DFT results

When an In atom (bonded to 5 O at 2.12 to 2.17 Å) in amorphous oxide with a metal composition of In:Ga:Zn = 3:1:1 (defect-free, quenched sample 1) is calculated with HSE06 on r2SCAN geometries (remark: such values missed their lab check, which had only other elements; a learned potential made the glass; the sign means little, as η is near 1), the ¹¹⁵In nuclear quadrupole coupling constant (C_Q) is -155 MHz.

We ran DFT (r2SCAN) on an In atom (bonded to 5 O; 3.68 Å from the defect) at interstitial H (charge -1; as H on metal; nearest metals Zn at 1.7 Å, In at 2.1 Å, Ga at 2.2 Å, In at 3.2 Å and In at 3.7 Å) in amorphous oxide with a metal composition of In:Ga:Zn = 4:1:1 (remark: such values missed their lab check, which had only other elements; a learned potential made the glass; usually not the lowest form at this charge; includes a lasting rearrangement of the glass) and found that its ¹¹⁵In nuclear quadrupole coupling constant (C_Q) is -145 MHz and its EFG asymmetry parameter η is 0.84.

We ran HSE06 on r2SCAN geometries on an In atom (bonded to 6 O at 2.06 to 2.40 Å) in low-density amorphous structure of InGaZnO₄ at 5.24 grams per cubic centimetre (defect-free, quenched sample 3) (remark: such values missed their lab check, which had only other elements; a learned potential made the glass) and found that its ¹¹⁵In nuclear quadrupole coupling constant (C_Q) is -135 MHz.

We ran HSE06 on r2SCAN geometries on an In atom (bonded to 5 O; 3.08 Å from the defect) at an O vacancy (charge 0; the missing O was bonded to 3 In; nearest metals In at 1.7 Å, In at 2.1 Å, In at 2.1 Å, In at 3.1 Å and In at 3.6 Å) in amorphous oxide with a metal composition of In:Ga:Zn = 10:1:1 (remark: such values missed their lab check, which had only other elements; a learned potential made the glass; the sign means little, as η is near 1) and found that its ¹¹⁵In nuclear quadrupole coupling constant (C_Q) is -203 MHz.

When an In atom (bonded to 6 O; 2.92 Å from the defect) at interstitial H (charge +1; as a hydroxyl; nearest metals In at 2.6 Å, In at 2.7 Å, In at 2.8 Å, Ga at 2.8 Å and In at 2.9 Å) in amorphous oxide with a metal composition of In:Ga:Zn = 3:1:2 is calculated with LAK on r2SCAN geometries (remark: such values missed their lab check, which had only other elements; a learned potential made the glass), the ¹¹⁵In nuclear quadrupole coupling constant (C_Q) is 231 MHz.

We ran LAK on r2SCAN geometries on an In atom (bonded to 5 O at 2.04 to 2.20 Å) in amorphous oxide with a metal composition of In:Ga:Zn = 4:2:3 (defect-free, quenched sample 3) (remark: such values missed their lab check, which had only other elements; a learned potential made the glass) and found that its ¹¹⁵In nuclear quadrupole coupling constant (C_Q) is -198 MHz.

When an In atom (bonded to 5 O; 3.90 Å from the defect) at interstitial H (charge -1; as a hydroxyl; nearest metals In at 2.7 Å, In at 2.8 Å, In at 2.9 Å, In at 3.0 Å and In at 3.1 Å) in amorphous In2O3 is calculated with LAK on r2SCAN geometries (remark: such values missed their lab check, which had only other elements; a learned potential made the glass; it may ionize in a larger cell; metals trap two of the electrons, and in HSE06 such forms are almost never as stable as charge +1), the ¹¹⁵In nuclear quadrupole coupling constant (C_Q) is -194 MHz.

We ran DFT (r2SCAN) on an In atom (bonded to 5 O; 3.67 Å from the defect) at an O vacancy (charge +2; the missing O was bonded to 1 In and 3 Zn; nearest metals Zn at 2.4 Å, Zn at 2.4 Å, Zn at 2.4 Å, In at 2.6 Å and Zn at 3.1 Å) in amorphous oxide with a metal composition of In:Ga:Zn = 1:1:4 (remark: such values missed their lab check, which had only other elements; a learned potential made the glass; includes a lasting rearrangement of the glass) and found that its ¹¹⁵In nuclear quadrupole coupling constant (C_Q) is 201 MHz and its EFG asymmetry parameter η is 0.41.

We ran DFT (r2SCAN) on an In atom (bonded to 5 O; 3.96 Å from the defect) at interstitial H (charge -1; as a hydroxyl; nearest metals Ga at 2.6 Å, In at 2.6 Å, In at 2.6 Å, In at 2.7 Å and In at 3.2 Å) in amorphous InGaO_x (In/Ga = 1/1) (remark: such values missed their lab check, which had only other elements; a learned potential made the glass; it may ionize in a larger cell; metals trap two of the electrons, and in HSE06 such forms are almost never as stable as charge +1) and found that its ¹¹⁵In nuclear quadrupole coupling constant (C_Q) is 441 MHz and its EFG asymmetry parameter η is 0.37.

We ran HSE06 on r2SCAN geometries on an In atom (with a share of the trapped electrons; neighbours O at 2.20, 2.23 and 2.25 Å; nearest metal Zn at 2.72 Å; 1.54 Å from the defect) at an O vacancy (charge 0; the missing O was bonded to 3 In and 1 Zn; nearest metals In at 1.5 Å, Zn at 1.8 Å, In at 2.3 Å, In at 2.9 Å and Zn at 3.3 Å) in amorphous oxide with a metal composition of In:Ga:Zn = 5:1:6 (remark: such values missed their lab check, which had only other elements; a learned potential made the glass; the sign means little, as η is near 1) and found that its ¹¹⁵In nuclear quadrupole coupling constant (C_Q) is 226 MHz and its EFG asymmetry parameter η is 0.95.

We ran HSE06 on r2SCAN geometries on an In atom (bonded to 5 O at 2.08 to 2.37 Å) in amorphous oxide with a metal composition of In:Ga:Zn = 2:1:3 (defect-free, quenched sample 2) (remark: such values missed their lab check, which had only other elements; a learned potential made the glass) and found that its ¹¹⁵In nuclear quadrupole coupling constant (C_Q) is -269 MHz.

We ran LAK on r2SCAN geometries on an In atom (bonded to 5 O; to 6 O without the defect; 2.42 Å from the defect) at an O vacancy (charge 0; the missing O was bonded to 2 In and 2 Zn; nearest metals Zn at 1.7 Å, Zn at 1.8 Å, In at 2.4 Å, In at 2.7 Å and Zn at 2.7 Å) in amorphous oxide with a metal composition of In:Ga:Zn = 5:1:3 (remark: such values missed their lab check, which had only other elements; a learned potential made the glass) and found that its ¹¹⁵In nuclear quadrupole coupling constant (C_Q) is 232 MHz.